DFT results

LaYPd2 in Pm; LDA+U+SOC; mean density of states in a window of roughly ±0.4 eV centred on E_F: 0.685 states/eV per atom
TaMo4 in P-1; DFT-r2SCAN; mean density of states in a window of roughly ±0.4 eV centred on E_F: 0.471 states/eV per atom